Crystal	System	Functional	Remark	Result
Mn at the Σ11 (113)[1-10] symmetric tilt grain boundary in bcc Mo	one solute atom per 0.99 nm²	RPBE	only its sign in r2SCAN was checked against measurements	change in Griffith work of interfacial separation per solute atom (Rice-Wang, negative if embrittling), solute at the energetically preferred site on either fracture surface 0.15 eV
H at the Σ17 (410)[001] symmetric tilt grain boundary in fcc Cu	one solute atom per 0.79 nm²	DFT (PBEsol)	only its sign in r2SCAN was checked against measurements	Rice-Wang embrittlement energy per solute atom, signed negative for embrittlers and positive for cohesion enhancers, solute not redistributed after cleavage -0.35 eV
interstitial O at the Σ3 (112)[1-10] symmetric tilt grain boundary in CsCl-type RuAl	one solute atom per 0.87 nm²	RPBE	not checked against measurements	Rice-Wang embrittlement energy per solute atom, signed negative for embrittlers and positive for cohesion enhancers, solute not redistributed after cleavage -2.16 eV
H at the coincidence interface of Mo(110) with N-terminated TiN(111)	one solute atom per 0.98 nm², matched at 14:13 surface cells, rotated by 0.8°, TiN strained by 0.2% and -2.7%	DFT (PBEsol)	the same calculation in r2SCAN missed its lab check; an idealized interface, with no sites tried inside the TiN; the fracture surfaces are metastable	Rice-Wang change in cleavage work per impurity atom (negative when embrittling), impurity left on the TiN side of the cleaved interface -1.37 eV
Si substituting for Al at the Σ3 (112)[1-10] symmetric tilt grain boundary in CsCl-type RhAl	one solute atom per 0.87 nm²	RPBE	not checked against measurements	change in Griffith work of interfacial separation per solute atom (Rice-Wang, negative if embrittling), solute at the energetically preferred site on either fracture surface -0.56 eV
Ru at the Rh(111)/α-quartz SiO₂(0001) coincidence interface with O-terminated SiO₂	one solute atom per 0.81 nm², matched at 13:4 surface cells, rotated by 13.9°, SiO2 strained by -1.5% and -1.5%	r2SCAN meta-GGA	this method missed its lab check; an idealized interface, with no sites tried inside the SiO2; the host has moments that may be an artifact; the fracture surfaces are metastable; the bare oxygen-rich face may have a lower form	Rice-Wang change in work of separation per solute atom, solute on the Rh fracture surface (negative if embrittling) 0.26 eV; Δ(2γ_int), solute on the Rh fracture surface 0.05 J/m2
Cl on the Ni site at the (101) twin boundary in MnP-type NiSi	one solute atom per 1.01 nm²	RPBE	not checked against measurements; the fracture surfaces are metastable	change in Griffith work of interfacial separation per solute atom (Rice-Wang, negative if embrittling), solute at the energetically preferred site on either fracture surface -3.75 eV
Pd at the coincidence interface of Cu(111) with cubic (3C) SiC(111) terminated by Si	one solute atom per 0.72 nm², matched at 13:9 surface cells, rotated by 13.9°, SiC strained by -1.4% and -1.4%	r2SCAN meta-GGA	this method missed its lab check; an idealized interface, with no sites tried inside the SiC; the conductor would break within itself first	Rice-Wang change in work of separation per solute atom, solute on the Cu fracture surface (negative if embrittling) 0.08 eV; Δ(2γ_int), solute on the Cu fracture surface 0.02 J/m2
O at the coincidence interface of Cu(111) with Ru(0001)	one solute atom per 0.72 nm², matched at 13:12 surface cells, rotated by 16.1°, Ru strained by -2.7% and -2.7%	DFT (PBEsol)	the same calculation in r2SCAN missed its lab check; an idealized interface, with no sites tried inside the Ru; the conductor would break within itself first	Rice-Wang change in work of separation per solute atom, solute on the Ru fracture surface (negative if embrittling) -2.33 eV
interstitial F at the Σ11 (113)[1-10] symmetric tilt grain boundary in fluorite CoSi2	one solute atom per 0.94 nm²	r2SCAN meta-GGA	not checked against measurements; the host has moments that may be an artifact; the fracture surfaces are metastable	change in Griffith work of interfacial separation per solute atom (Rice-Wang, negative if embrittling), solute at the energetically preferred site on either fracture surface -2.08 eV; W_sep(segregated) − W_sep(clean), solute at the lowest-energy site on either fracture surface -0.36 J/m2; free-surface segregation energy ΔE_seg^FS in CoSi₂, relative to the solute on an interstitial bulk site, for the most stable site on either fracture surface (negative = segregation favored) -4.87 eV
P at the (21-31) twin boundary in hcp Ru	one solute atom per 0.93 nm²	RPBE	only its sign in r2SCAN was checked against measurements	Rice-Wang embrittlement energy per solute atom, signed negative for embrittlers and positive for cohesion enhancers, solute not redistributed after cleavage -1.11 eV
interstitial B at the Si-terminated CoSi₂(111)/Si-terminated 3C-SiC(111) coincidence interface	one solute atom per 1.10 nm², matched at 9:13 surface cells, rotated by 13.9°, SiC strained by 1.5% and 1.5%	DFT (PBEsol)	the same calculation in r2SCAN missed its lab check; an idealized interface, with no sites tried inside the SiC	Rice-Wang change in cleavage work per impurity atom (negative when embrittling), impurity left on the CoSi₂ side of the cleaved interface 0.78 eV
Cl-for-Sc substitution at the coincidence-type interphase boundary between (111)-oriented Al₃Sc and (0001)-oriented Ru	one solute atom per 0.87 nm², matched at 3:13 surface cells, rotated by 16.1°, Ru strained by 2.7% and 2.7%	DFT (PBEsol)	the same calculation in r2SCAN missed its lab check; an idealized interface, with no sites tried inside the Ru; the conductor would break within itself first	Rice-Wang change in cleavage work per impurity atom (negative when embrittling), impurity left on the Al₃Sc side of the cleaved interface -1.51 eV
Rh (fcc) sigma-3 (112)[11̄0] symmetric tilt grain boundary containing Cu	one solute atom per 0.71 nm²	DFT (PBEsol)	only its sign in r2SCAN was checked against measurements	Rice-Wang embrittlement energy per solute atom, signed negative for embrittlers and positive for cohesion enhancers, solute not redistributed after cleavage -0.23 eV
S substitution for Si at the (114)[11̄0] symmetric tilt GB in C11b-type WSi₂	one solute atom per 0.82 nm²	r2SCAN meta-GGA	not checked against measurements	Rice-Wang embrittlement energy per solute atom, signed negative for embrittlers and positive for cohesion enhancers, solute not redistributed after cleavage -1.33 eV; change in work of separation per area, solute retained at the site exposed by cleavage -0.26 J/m2; free surface segregation energy E_seg (bulk WSi₂ substitutional reference, solute not moved from its as-cleaved site, exothermic negative) -2.91 eV
Si at the coincidence interface between Cu(111) and bcc Ta(110)	one solute atom per 0.78 nm², matched at 14:10 surface cells, rotated by 10.2°, Ta strained by 3.1% and -2.7%	r2SCAN meta-GGA	this method missed its lab check; an idealized interface, with no sites tried inside the Ta; the conductor would break within itself first	Rice-Wang change in work of separation per solute atom, solute on the Cu fracture surface (negative if embrittling) -0.02 eV; Δ(2γ_int), solute on the Cu fracture surface 0.00 J/m2
Sn at the coincidence interface of Cu(111) with two sheets of graphene	one solute atom per 0.66 nm², matched at 12:13 surface cells, rotated by 16.1°, graphene strained by -1.5% and -1.5%	RPBE+D4	the same calculation in r2SCAN missed its lab check; an idealized interface, with no sites tried inside the graphene	Rice-Wang strengthening energy η per solute atom (η < 0 for embrittlement, solute on the graphene side after separation) 3.41 eV
O at the (101̄1)[12̄10] symmetric tilt grain boundary of hcp Ti	one solute atom per 0.78 nm²	DFT (PBEsol)	only its sign in r2SCAN was checked against measurements; the host has moments that may be an artifact	change in Griffith work of interfacial separation per solute atom (Rice-Wang, negative if embrittling), solute at the energetically preferred site on either fracture surface -0.25 eV
interfacial H in the Ir(111)/Ta-TaN(0001) coincidence interface (Ta-terminated TaN, WC structure type)	one solute atom per 1.02 nm², matched at 16:13 surface cells, rotated by 13.9°, TaN strained by 2.7% and 2.7%	r2SCAN meta-GGA	this method missed its lab check; an idealized interface, with no sites tried inside the TaN; the host has moments that may be an artifact; the conductor would break within itself first	Rice-Wang change in cleavage work per impurity atom (negative when embrittling), impurity left on the TaN side of the cleaved interface -1.25 eV; change in ideal work of separation per unit area on solute segregation, solute remaining on the TaN surface -0.20 J/m2
Cu at the coincidence interface of Al(111) with Al2-terminated α-Al2O3(0001)	one solute atom per 0.83 nm², matched at 3:1 surface cells, rotated by 30°, Al2O3 strained by 2.8% and 2.8%	DFT (PBEsol)	the same calculation in r2SCAN missed its lab check; an idealized interface, with no sites tried inside the Al2O3; the interface's composition is only metastable; the fracture surfaces are metastable; the conductor would break within itself first	Rice-Wang change in work of separation per solute atom, solute on the Al fracture surface (negative if embrittling) 0.10 eV
interfacial Al at coincident Cu(111)/Mo(110)	one solute atom per 1.11 nm², matched at 10:8 surface cells, rotated by 5.3°, Mo strained by 0.3% and -1.7%	RPBE	the same calculation in r2SCAN missed its lab check; an idealized interface, with no sites tried inside the Mo; the conductor would break within itself first	Rice-Wang change in work of separation per solute atom, solute on the Mo fracture surface (negative if embrittling) 0.57 eV
Cu substituting for Co at the coincidence interface of Si-terminated CoSi2(111) with N-terminated WC-type TaN(0001)	one solute atom per 0.86 nm², matched at 7:12 surface cells, rotated by 10.9°, TaN strained by -2.2% and -2.2%	r2SCAN meta-GGA	this method missed its lab check; an idealized interface, with no sites tried inside the TaN; a lower structure may exist; the clean interface may be only metastable; the conductor would break within itself first; the fracture surfaces are metastable	Rice-Wang change in cleavage work per impurity atom (negative when embrittling), impurity left on the TaN side of the cleaved interface 1.07 eV; change in ideal work of separation per unit area on solute segregation, solute remaining on the TaN surface 0.20 J/m2
interstitial oxygen at the (113)[11̄0] Σ11 symmetric tilt grain boundary of fluorite NiSi₂	one solute atom per 0.72 nm²	RPBE	not checked against measurements	Rice-Wang embrittlement energy per solute atom, signed negative for embrittlers and positive for cohesion enhancers, solute not redistributed after cleavage -0.59 eV
Ru-for-Ni substitution at the Σ9 (221)[11̄0] STGB of CsCl-type NiAl	one solute atom per 0.74 nm²	r2SCAN meta-GGA	not checked against measurements; the cut leaves faces that lie above the crystal's plain ones	change in Griffith work of interfacial separation per solute atom (Rice-Wang, negative if embrittling), solute at the energetically preferred site on either fracture surface -0.13 eV; W_sep(segregated) − W_sep(clean), solute at the lowest-energy site on either fracture surface -0.03 J/m2; surface segregation energy from a substitutional site in bulk NiAl, solute at its most stable site on either fracture surface (negative if bound) -0.06 eV